Simulation summary

[r2SCAN+rVV10] w-AlN(0001) capacitor (Ni(001) electrodes, shorted, V = 0), monodomain ferroelectric 8 cation layers thick, fcc Ni constrained to its in-plane lattice, abrupt interfaces (remark: not checked against measurements): mean out-of-plane polar cation-anion offset in the bulk = 0.59 Å
[r2SCAN+rVV10] TaN/o-Hf0.5Zr0.5O2/TaN stack in short circuit ((001)-oriented Pca2_1 film, Ta-terminated (111) electrodes), 8 cation planes thick, ordered alloy, rock-salt TaN strained to fit the film, abrupt single-domain model, polarization counted from cubic fluorite, with 1/2 O removed and 1/2 N added for each outermost cation at its top interface, polarized toward the top interface (remark: not checked against measurements): mean out-of-plane polar cation-anion offset in the bulk = 0.29 Å
[r2SCAN+rVV10] a shorted capacitor of tetragonal (P4mm) KNbO3 (001) between SrO-ended SrMoO3(001) electrodes, 17 cation planes thick, ending in NbO2, cubic perovskite SrMoO3 strained to fit the film, started as one domain, polarity named as it started (remark: not checked against measurements): mean out-of-plane polar cation-anion offset in the bulk = 0.14 Å
[r2SCAN+rVV10] polar orthorhombic Hf0.5Zr0.5O2(001) thin film (space group Pca2_1) with silicon-terminated CoSi2(001) top and bottom electrodes shorted together, 8 cation planes thick, ordered alloy, fluorite-type CoSi2 strained to fit the film, abrupt single-domain model, polarization counted from cubic fluorite, with 1/2 O added and 1/2 H added for each outermost cation at its top interface, polarized toward the top interface (remark: not checked against measurements): mean out-of-plane polar cation-anion offset in the bulk = 0.29 Å